Simulation summary

CoMoSi (space group #189) by DFT-r2SCAN → electronic DOS in a window of about ±0.2 eV centered on the Fermi energy 0.940 states/eV per atom
cubic PbHfO3 (space group Pm-3m) by AM05 (remark: doubtful: it includes the strain energy of another functional's geometry) → E_form -2.45 eV/atom
PS4Y (space group #82) by PET-OMAD-S (machine-learned potential) (remark: doubtful: the cell is unstable against strain in DFT) → elastic stiffness constant C44 17.51 GPa, ν_VRH 0.270, isotropic aggregate VP 4.164 km/s, polycrystalline transverse sound velocity 2.339 km/s, Debye temperature from elastic constants 276.3 K
ordered Hf0.5Ti0.5Si2 (space group #38), (001) plane strained biaxially by -1.5% by DFT-PBE → longest Si–X distance (X = first-shell neighbor) 2.800 Å, strain perpendicular to the (001) plane 1.301 %
TiW2 (space group #65) by revPBE → V/N 16.3 Å³ per atom
GeSiV (space group #43) by MACE-MPA-0 (machine-learned potential) → G_VRH 114.2 GPa, Hill Young's modulus EH 279.9 GPa, ν_VRH 0.226, isotropic aggregate VP 7.208 km/s, polycrystalline transverse sound velocity 4.289 km/s, Debye temperature from elastic constants 593.3 K
ordered WSe0.5Te1.5 (space group #187), P3m1-type order, 0% pairs of dissimilar atoms by rev-vdW-DF2 → mass per unit volume 9.500 g/cm³, mean nearest-neighbor separation 2.691 Å, unit cell dimension a 3.474 Å, c lattice constant 27.75 Å
CdO (space group #225) by DFT-PBEsol → G_VRH 47.47 GPa, Hill Young's modulus EH 128.6 GPa, polycrystalline transverse sound velocity 2.409 km/s, Debye temperature from elastic constants 342.9 K [observed: Debye temperature = 450 K]
Sn (space group Fm-3m) by DFT-PBE → elastic stiffness constant C44 15.34 GPa
RbMg2AsSe (space group I-4m2) by DFT-r2SCAN → V/N 32.0 Å³ per atom
ordered W0.5Mo0.5 (space group #40), (010) plane strained biaxially by +1.6% by DFT-r2SCAN → electronic DOS in a window of about ±0.2 eV centered on the Fermi energy 0.380 states/eV per atom, strain energy Es 11.71 meV atom⁻¹, average in-plane normal stress (+ tensile, − compressive) 7.291 GPa
CrO2Pd (space group #12), (001) plane strained biaxially by +3%, remaining dimensions unchanged by PET-OMat-S (machine-learned potential) (remark: doubtful) → strain energy Es 19.59 meV atom⁻¹, average in-plane normal stress (+ tensile, − compressive) 8.439 GPa
NbO4Sc (space group #115) by LAK → V/N 11.0 Å³ per atom
MgCdS2 (space group R-3m), +1.5% biaxial strain in the (0001) plane by TASK → electron effective mass m* 0.35 m₀
HfO8Sn3 (space group #121), at a pressure of 2.5 GPa by DFT-PBEsol → computed electronic band gap 1.85 eV
CCrMoN (space group #187), at a pressure of 4 GPa by DFT-PBEsol → unit cell dimension a 2.756 Å, c lattice constant 10.81 Å, mass per unit volume 8.126 g/cm³, mean nearest-neighbor separation 2.049 Å, shortest center-to-vertex distance in the C coordination polyhedron 2.022 Å, longest C–X distance (X = first-shell neighbor) 2.151 Å
Sr2ZrNbO6 (space group P4/mmm), on the lattice of Sr2TiNbO6 by DFT-r2SCAN → electronic DOS in a window of about ±0.2 eV centered on the Fermi energy 0.196 states/eV per atom
zinc blende CGe, (001) plane strained biaxially by +2% by DFT-PBEsol → mass per unit volume 5.766 g/cm³, mean nearest-neighbor separation 1.993 Å, shortest center-to-vertex distance in the Ge coordination polyhedron 1.993 Å, longest Ge–X distance (X = first-shell neighbor) 1.993 Å, strain perpendicular to the (001) plane -1.414 %
Ti2MoNi (space group P4/mmm) by DFT-PBEsol → E_form -0.29 eV/atom
CoGe2Pd3Si2 (space group #99) by PET-OMat-S (machine-learned potential) → B0 146 GPa
ordered In0.25Ga0.75N (space group #221) by SevenNet-0 (machine-learned potential) → isotropic aggregate VP 7.489 km/s, polycrystalline transverse sound velocity 3.958 km/s, Debye temperature from elastic constants 594.0 K
ordered Pd2Ge0.25Si0.75 (space group #6) by RPBE (remark: doubtful: it includes the strain energy of another functional's geometry) → E_form -0.59 eV/atom
CuO2Sn, 2D sheet by WC → density of states at the Fermi level 0.222 states/eV per atom
FeMnNiPt (space group #99) by DFT-PBEsol → electronic DOS in a window of about ±0.2 eV centered on the Fermi energy 0.806 states/eV per atom, average Fermi velocity 3.474 10⁵ m/s, near-EF spin polarization -28.77 %, maximum local spin moment 3.265 μ_B
Sc2GeHfO7 (space group Cm) by DFT-r2SCAN → computed Eg^dir 5.156 eV
AsGe2SbTe5 (space group #156), (0001) plane strained biaxially by +0.5% by rev-vdW-DF2 → V/N 29.0 Å³ per atom
TaNbO5 (space group Pm), -2.25% uniaxial strain along [100] by MACE-MPA-0 (machine-learned potential) (remark: doubtful) → strain energy Es 4.058 meV atom⁻¹, applied uniaxial stress (σ > 0 for tension) -3.977 GPa
O8SiTi3 (space group #12) by PET-OMAD-S (machine-learned potential) → V/N 9.7 Å³ per atom
Al2GaP3 (space group #156), (0001) plane strained biaxially by -0.8% by PBEsol+D3 → electron effective mass m* 0.32 m₀
ordered Ga0.5Al0.5As (space group #160), (0001) plane strained biaxially by -0.8% by DFT-PBEsol → lowest Γ-point phonon frequency excluding acoustic modes (imaginary reported as negative) 51.80 1/cm
CdHgBr4 (space group P-4m2), -1% biaxial strain in the (001) plane by PBE+D3 → V/N 33.7 Å³ per atom
MgN2Sn (space group #160) by PET-OMAD-S (machine-learned potential) → lowest Γ-point phonon frequency excluding acoustic modes (imaginary reported as negative) 122.1 1/cm